Q: What does DFT (r2SCAN) give for the (100) face of TiFe$_{4}$Sn (space group No. 216) (top layer a half-occupied layer of Sn, then 2 Fe)?
A: The work function is 4.4 eV.

Task: estimate the DFT (r2SCAN) result for the (10$\bar{1}$) face of Ca$_{13}$Al$_{14}$ (space group No. 12) (top layer 2 Ca, then Ca).
Answer: work function 2.7 eV

Q: What does DFT (r2SCAN) give for the (110) face of Ba$_{3}$Zn$_{6}$Si$_{4}$TeO$_{20}$ (space group No. 12) (top layer O (out of ZnO), then Te, O, ZnO and O)?
A: The work function is 6.0 eV.

Q: What does DFT (r2SCAN) give for the (101) face of Mn$_{3}$Co (space group No. 139) (top layer Mn, then Co, Mn and Co)?
A: The work function is 3.7 eV.

Q: What does DFT (r2SCAN) give for the (110) face of PuOsB$_{4}$ (space group No. 65) (top layer 2 B, then Pu)?
A: The work function is 4.0 eV.

Task: estimate the DFT (r2SCAN) result for the (0001) face of Sc$_{3}$ZrSn$_{2}$C$_{2}$ (space group No. 156) (top layer Sn, then Sc, C and Zr).
Answer: work function 4.9 eV

Q: What does DFT (r2SCAN) give for the (111) surface of CdPd3O4 (space group Pm-3n) (ending in Pd3O4 over Cd)?
A: The work function is 5.0 eV.

Q: What does DFT (r2SCAN) give for the (10-11) surface of Mo2N (space group P63/mmc) (ending in N over Mo)?
A: The work function is 4.5 eV.
Measurements on Mo2N (phase not stated) find a work function of 5.33 eV.

Q: What does DFT (r2SCAN) give for the (001) surface of Tm3Fe4Ge4 (space group Immm) (ending in Tm over 2 Fe)?
A: The work function is 3.1 eV.

Task: estimate the DFT (r2SCAN) result for the (10$\bar{1}$0) face of Sr$_{2}$Mg$_{17}$ (space group No. 194) (top layer a half-occupied layer of Sr$_{2}$Mg$_{2}$, then 2 Mg).
Answer: work function 3.2 eV

Task: estimate the DFT (r2SCAN) result for a (101)-oriented surface of tetragonal B2CRh2Tb (space group I4/mmm) (a half layer of Tb termination above Rh).
Answer: work function 3.2 eV

Task: estimate the r²SCAN+rVV10 result for the (01-12) surface of Bi8Te3 (space group R-3m) (ending in Bi over Bi and Te).
Answer: work function 4.3 eV

Q: What does r²SCAN+rVV10 give for the (001) face of CaY$_{4}$Bi$_{5}$ (space group No. 71) (top layer Y, then Bi)?
A: The work function is 4.0 eV.

Task: estimate the DFT (r2SCAN) result for the (211) surface of LaRu4P12 (space group Im-3) (ending in P over P, P and Ru2P2).
Answer: work function 4.8 eV

Q: What does DFT (r2SCAN) give for the (100) face of Sm$_{3}$Ir$_{2}$Si$_{2}$ (space group No. 63) (top layer Sm$_{3}$Ir$_{2}$Si$_{2}$, then Sm$_{3}$Ir$_{2}$Si$_{2}$)?
A: The work function is 3.6 eV.

Task: estimate the DFT (r2SCAN) result for the (131) face of Hf$_{6}$C$_{5}$O (space group No. 12) (top layer Hf$_{6}$C$_{5}$O, then Hf$_{6}$C$_{5}$O).
Answer: work function 3.1 eV

Task: estimate the DFT (r2SCAN) result for the (01$\bar{1}$1) face of Sr$_{3}$Mg$_{2}$Cu$_{2}$As$_{4}$ (space group No. 164) (top layer Sr (out of SrAs), then Cu, As (out of SrAs) and As).
Answer: work function 2.3 eV

Q: What does DFT (r2SCAN) give for the (021) face of KV$_{4}$O$_{10}$ (space group No. 63) (top layer KO$_{2}$, then V)?
A: The work function is 5.5 eV.

Q: What does DFT (r2SCAN) give for the (111) face of YAl$_{2}$ (space group No. 227) (top layer a half-occupied layer of Y, then 3 Al)?
A: The work function is 2.6 eV.

Task: estimate the DFT (r2SCAN) result for the (10-11) surface of SrAl2H2 (space group P-3m1) (ending in H over H).
Answer: work function 3.8 eV

Task: estimate the DFT (r2SCAN) result for the (110) face of HoTl$_{3}$ (space group No. 221) (top layer a half-occupied layer of Tl, then HoTl).
Answer: work function 3.8 eV

Task: estimate the DFT (r2SCAN) result for the (101) face of CaAu$_{2}$Ge$_{2}$ (space group No. 139) (top layer Ca, then Au).
Answer: work function 2.6 eV

Task: estimate the DFT (r2SCAN) result for the (311) face of Ti$_{8}$ON$_{7}$ (space group No. 225) (top layer Ti (out of 3 Ti), then Ti).
Answer: work function 3.6 eV

Task: estimate the DFT (r2SCAN) result for the (001) surface of La6N3SeS2 (space group C2/m) (ending in Se over La).
Answer: work function 3.2 eV